DFT results

Calculations on Ag8Au (#139) with r²SCAN yield an elastic constant (C11) of 161 GPa, an elastic constant (C12) of 69.4 GPa, an elastic constant (C13) of 97.7 GPa, an elastic constant (C33) of 131 GPa, an elastic constant (C44) of 43.8 GPa and an elastic constant (C66) of 15.9 GPa.

With r²SCAN, we obtain for RbYbZrF7 (#63) a mean Bader basin volume (Rb) of 27.1 Å³, a mean Bader basin volume (Yb) of 14.2 Å³, a mean Bader basin volume (Zr) of 9.8 Å³ and a mean Bader basin volume (F) of 15.9 Å³.

Calculations on ZrPd6Au5 (#65) with r²SCAN yield an interband ε2 (0.5 eV) of 56, an interband ε2 (0.75 eV) of 47, an interband ε2 (1 eV) of 29, an interband ε2 (1.25 eV) of 28, an interband ε2 (1.5 eV) of 29 and an interband ε2 (2 eV) of 25.

Calculations on scandium bromide (ScBr3) (#148) with r²SCAN+rVV10 shifted to the HSE06 gap yield a refractive index at long wavelengths of 1.99, an electronic permittivity of 3.97, a refractive index at 589 nm of 2.06, a birefringence at long wavelengths of 0.042, a birefringence at 589 nm of 0.051 and a Abbe number of 19.

With r²SCAN, we obtain for Pd2Pt8In (#12) a quadrupole coupling size (In) of 47.3 MHz and a highest NQR line (In) of 7.76 MHz.

With r²SCAN, we obtain for La2PdCu3Sn4 (P-4m2) a unscreened plasma energy of free electrons of 4.33 eV, a least unscreened plasma energy over polarisations of 3.48 eV, a lowest plasmon of 12.80 eV, a plasmonic quality −ε1/ε2 at 633 nm of 0.16, a sunlight absorbed by an opaque piece of 41 % and a daylight through a 10 nm film of 28 %.

With r²SCAN+rVV10, we obtain for SnAs2Te4 (R-3m) a mean Bader basin volume (Sn) of 24.3 Å³, a mean Bader basin volume (As) of 21.2 Å³ and a mean Bader basin volume (Te) of 34.2 Å³.

Calculations on Rb3PmTb2Te6 (#12) with r²SCAN+rVV10 shifted to the HSE06 gap yield a refractive index at 589 nm (perpendicular to the ab plane) of 2.58, a refractive index at 589 nm (along b) of 2.88 and a refractive index at 589 nm (along a) of 2.88.

With r²SCAN, we obtain for CaAuZnAl2 (#44) a states at the Fermi level of 0.39 per eV per atom.

Calculations on MnIr2Ga8 (#12) with r²SCAN yield a states at the Fermi level per eV per atom of its element (Mn 3d) of 0.58, a states at the Fermi level per eV per atom of its element (Ir 5d) of 0.20, a states at the Fermi level per eV per atom of its element (Ga 4s) of 0.045 and a states at the Fermi level per eV per atom of its element (Ga 4p) of 0.14.

With r²SCAN, we obtain for VCo (#221) a magnetic moment of 0.98 μB/atom.

With r²SCAN, we obtain for SrMg2Cu2 (#12) an elastic constant (C46) of -2.3 GPa.

Calculations on Au(H5O2)(NO3)4·H2O (#15) with r²SCAN+rVV10 yield an electrons per atom (filled shells, Au 5d) of 8.9, a band centre from the valence band top (filled shells, Au 5d) of -3.22 eV, an electrons per atom (filled shells, N 2p) of 1.8, a band centre from the valence band top (filled shells, N 2p) of -7.75 eV, an electrons per atom (filled shells, H 1s) of 0.4 and a band centre from the valence band top (filled shells, H 1s) of -7.25 eV.

With r²SCAN, we obtain for Au14ZnGa (#65) an interband ε2 (0.5 eV) of 96, an interband ε2 (0.75 eV) of 35, an interband ε2 (1 eV) of 18, an interband ε2 (1.25 eV) of 9.7, an interband ε2 (1.5 eV) of 6.4 and an interband ε2 (2 eV) of 4.3.

With r²SCAN, we obtain for Ba3CaGe2O8 (#164) a gap slope with pressure of 74.3 meV/GPa, a calculated gap slope with log volume of -6.16 eV, a calculated least direct gap slope with log volume of -5.78 eV and a hydrostatic bulk modulus of 82.9 GPa.

Calculations on BaPdCuGa (#160) with r²SCAN (remark: metallic, and in good metals electrons carry most of the heat) yield an electronic thermal conductivity by Wiedemann Franz at 300 K of 23 W/(m K), a bulk over shear modulus of 2.91, a longitudinal sound speed of 3.54 km/s, a transverse sound speed of 1.72 km/s, a mean sound speed of 1.93 km/s, a Debye temperature of 201 K and a minimum lattice thermal conductivity of 0.47 W/(m K).